Task: estimate the PET-MAD-S 1.6+D3(BJ) (machine-learned potential) result for ordered GaAs₀.₈₇₅P₀.₁₂₅ (space group P3m1) ((0001) plane strained biaxially by -1.6%).
Answer: strain energy per atom 5.871 meV atom⁻¹ and mean in-plane normal stress in the tension-positive convention -2.774 GPa